DFT results

Calculations on half-Heusler TiRhBi with LDA yield a bulk modulus of 150 GPa.

With PET-OMat-S (machine-learned potential), we obtain for ScTi<sub>3</sub>Sb<sub>2</sub>P<sub>2</sub> (space group P3m1, no. 156) a bulk modulus of 104 GPa.